DFT results

HSE06 run on β-silicon carbide, Li incorporated on the Si sublattice (Li_Si), charge -1, 2 unpaired electrons (remark: rough, as its electronic state depends on the k-points) finished: on-site spring constant k_min of lithium in the most compliant direction = 4.4 eV/Å², on-site IFC of Li (intermediate axis) = 4.8 eV/Å², Li self-force constant along the stiffest principal axis = 7.8 eV/Å²
r2SCAN run on amorphous In-Ga-O with In:Ga = 1:5, Ga atom (bonded to 4 O; 3.22 Å from the defect) at interstitial H (charge +1; as a hydroxyl; nearest metals Ga at 2.3 Å, Ga at 2.5 Å, Ga at 2.6 Å, Ga at 3.0 Å and Ga at 3.2 Å) (remark: such values missed their lab check; a learned potential made the glass) finished: ⁷¹Ga NMR quadrupolar coupling parameter C_Q = -19.7 MHz, EFG asymmetry parameter η = 0.42
r2SCAN ΔSCF run on BN in F-43m, Be on B's site next to Si on B's site, charge 0, atom: Be with 4 N at 1.62 to 1.66 Å, part of the defect (remark: such values missed their lab check, which had only other elements; functionals differ on Be's initial-state shifts) finished: initial-state Be 1s binding-energy shift with respect to the Be_B defect with charge -1 = 0.87 eV, final-state screening term in ΔE_B(Be 1s) relative to Be_B(q = -1) = 0.01 eV
HISS run on P on Si's site near the interface of SiO2 on Si0.75Ge0.25(001) strained to Si, 1.1 Å into the amorphous SiO2 from interface 1, at a site bonded to 4 O (remark: one site in one model; the same calculation in HSE06 missed its lab check) finished: U_eff = E(q+1) + E(q−1) − 2E(q) at q = 0 = -1.73 eV